Simulation summary

Task: estimate the r2SCAN+rVV10 result for the reaction SiH2Cl* → SiH2* + Cl* (decomposition of an adsorbed fragment; the group's Cl moves to a surface Si atom that is three or more bonds from its site, and its Si atom bonds to a surface Si atom that is two bonds from its site) at the two atoms of one dimer (Si-SiH2Cl and Si-Cl) on otherwise clean Si(001)-2×1, strained by +1.5% in its plane (2.44 nm² cell) (remark: a bare dimer is flat rather than buckled in some state; on this stretched face a flat dimer may be lower).
Answer: zero-point correction to the activation barrier, from the start of the path -0.03 eV

Q: What does r2SCAN+rVV10 give for the reaction O-Hf(C5H5)(NMe2)2* + H2O2 → O-Hf(C5H5)(NMe2)(OOH)* + HNMe2 (co-reactant's ligand exchange; following O-H* + HfCp(NMe2)3 → O-Hf(C5H5)(NMe2)2* + HNMe2; the grafted Hf is bonded to one O of the surface) on α-cristobalite SiO2(101) surface with a single-silanol density of 4.9 nm⁻² (1.63 nm² cell)?
A: The zero-point energy correction to the activation energy from the adsorbed state is -0.05 eV, the ZPE(TS) − ZPE(separated reactants) is 0.04 eV, the zero-point correction to E_ads before reaction is 0.10 eV and the zero-point energy correction to the reaction energy from the separated reactants to the separated products is 0.05 eV.